DFT results

BP (F-43m), Ge on P's site at the B core of the 30° Shockley partial, Burgers vector 1/6⟨112⟩, line along ⟨110⟩, glide plane (111), core structure: glide set, with its core atoms paired along the line, one defect per 12.8 Å of line by DFT (r2SCAN) -> distance from Ge to its nearest atom (in the bulk, charge -1) 2.04 Å, Löwdin charge of Ge (in the bulk, charge -1) 0.44 e
GaAs (F-43m), Ge on Ga's site at the As core of the 90° Shockley partial, Burgers vector 1/6⟨112⟩, line along ⟨110⟩, glide plane (111), core structure: glide set, with the double-period reconstruction, one defect per 16.0 Å of line by DFT (r2SCAN) -> distance from Ge to its nearest atom (at the core, charge -1) 2.41 Å, Löwdin charge of Ge (at the core, charge -1) 0.20 e, distance of its best site from the core's centre (charge -1) 0.6 Å, excess Voronoi volume of its best site in the clean core (charge -1) 3.0 %
CSi (F-43m, #216), Ge dopant on the Si sublattice at the C-core Lomer dislocation (pure edge), Burgers vector 1/2⟨110⟩, line along ⟨110⟩, glide plane (001), core structure: 5/7 ring, one defect per 12.3 Å of line by DFT (r2SCAN) (remark: the crystal between the cell's cores is strongly sheared) -> distance from Ge to its nearest atom (in the bulk, charge 0) 1.96 Å, Löwdin charge of Ge (in the bulk, charge 0) 0.88 e, relaxation volume (in the bulk, charge 0) 3.0 Å³
extra Ge atom in organosilicate glass (SiCOH) with CH₂ as a quarter of its bridges, charge state q = 0, lowest-energy site per supercell, averaged over supercells by DFT (r2SCAN) (remark: this method missed its lab check; the glass is a bond-switching model) -> distance from Ge to its nearest atom 1.57 Å